Computed values

Q: What does r2SCAN+rVV10 give for Ti2HfMoSi4 (#25) (remark: doubtful: it includes the strain energy of another functional's geometry)?
A: The enthalpy of formation is -0.40 eV/atom.

Q: What does GGA-PBE give for Li2MnF6 (#163) (remark: doubtful: it includes the strain energy of another functional's geometry)?
A: The enthalpy of formation is -2.63 eV/atom.

Task: estimate the MS2 result for Sr2HfSnO6 (P4/mbm) (remark: doubtful: it includes the strain energy of another functional's geometry).
Answer: enthalpy of formation -3.02 eV/atom

Q: What does LDA give for CdCoSe2 (#160)?
A: The enthalpy of formation is -0.05 eV/atom.

Task: estimate the rVV10 result for GeS (#216).
Answer: enthalpy of formation -0.12 eV/atom
As measured, GeS (orthorhombic, Pnma) has a formation enthalpy of -69 kJ/mol, or -0.358 eV/atom.

Task: estimate the PBE+D3(BJ) result for In5Sb4As (#160).
Answer: enthalpy of formation -0.07 eV/atom

Q: What does PET-OMat-S (machine-learned potential) give for β-Ge3N4 (#176) (initialized in the P63/m phase)?
A: The enthalpy of formation is -0.10 eV/atom.
Experimentally, Ge3N4 (phase not stated) has a formation enthalpy of -63 kJ/mol.

Task: estimate the MACE-MPA-0 (machine-learned potential) result for HfZr3S8 (#215).
Answer: enthalpy of formation -1.31 eV/atom

Q: What does LDA give for In2ClI (Amm2)?
A: The enthalpy of formation is -0.81 eV/atom.

Q: What does GGA-PBEsol give for LaLuAl2O6 (#123)?
A: The enthalpy of formation is -3.33 eV/atom.

Q: What does PBE+D3(BJ) give for HgMgSe2 (#186)?
A: The enthalpy of formation is -0.69 eV/atom.

Task: estimate the GGA-PBEsol result for KNaNb2O6 (#146).
Answer: enthalpy of formation -2.62 eV/atom

Task: estimate the PET-OMAD-S (machine-learned potential) result for Ga3P2As (#164).
Answer: enthalpy of formation -0.07 eV/atom

Q: What does GGA-PBE give for Zr5Bi3Sb (#193)?
A: The enthalpy of formation is -0.43 eV/atom.

Task: estimate the r²SCAN result for Ti2TaCo6Pt3 (#25).
Answer: enthalpy of formation -0.36 eV/atom

Q: What does r²SCAN give for Y2PbSnO6 (R32) (remark: doubtful: it includes the strain energy of another functional's geometry)?
A: The enthalpy of formation is -2.52 eV/atom.

Q: What does r2SCAN+D3(BJ) give for Mg2TiSiO6 (#146)?
A: The enthalpy of formation is -3.12 eV/atom.

Q: What does SevenNet-l3i5 (machine-learned potential) give for HfZr5Ti4Si6 (#38)?
A: The enthalpy of formation is -0.85 eV/atom.

Q: What does vdW-DF-cx give for WVSe4 (#187) (remark: doubtful: it includes the strain energy of another functional's geometry)?
A: The enthalpy of formation is -0.62 eV/atom.

Q: What does GGA-PBEsol give for SnGe2SiO8 (#71)?
A: The enthalpy of formation is -1.94 eV/atom.

Q: What does r²SCAN give for BaAl2HfO6 (#155) (remark: doubtful: it includes the strain energy of another functional's geometry)?
A: The enthalpy of formation is -3.17 eV/atom.

Task: estimate the WC result for Ga2PSb (#115) (P-4m2 configuration, 17% heteroatomic pairs) (remark: doubtful: it includes the strain energy of another functional's geometry).
Answer: enthalpy of formation -0.21 eV/atom

Task: estimate the MACE-MPA-0 (machine-learned potential) result for huntite-type GdGa3B4O12.
Answer: enthalpy of formation -2.52 eV/atom

Task: estimate the LDA result for In2AlBi3 (#156) (remark: doubtful: it includes the strain energy of another functional's geometry).
Answer: enthalpy of formation 0.06 eV/atom

Task: estimate the LDA result for ScY2AlO6 (#146) (remark: doubtful: it includes the strain energy of another functional's geometry).
Answer: enthalpy of formation -3.67 eV/atom

Q: What does WC give for NaCuSe (#129)?
A: The enthalpy of formation is -0.60 eV/atom.

Task: estimate the r²SCAN result for IrCu (P-1).
Answer: enthalpy of formation 0.44 eV/atom

Q: What does LDA give for La2GaAlSe6 (#12)?
A: The enthalpy of formation is -1.22 eV/atom.

Q: What does GGA-PBE give for Pb2NiN2 (#139) (remark: doubtful: it includes the strain energy of another functional's geometry)?
A: The enthalpy of formation is 0.65 eV/atom.

Q: What does MACE-MPA-0 (machine-learned potential) give for Zr3SiO8 (#65)?
A: The enthalpy of formation is -3.21 eV/atom.

Task: estimate the PW91 result for Al2PAs (#160).
Answer: enthalpy of formation -0.60 eV/atom

Task: estimate the MACE-MPA-0+D3(BJ) (machine-learned potential) result for AgCl (#194).
Answer: enthalpy of formation -0.51 eV/atom
When AgCl (NaCl type, Fm-3m) is measured, the formation enthalpy is -30.36 kcal/mol (298 K).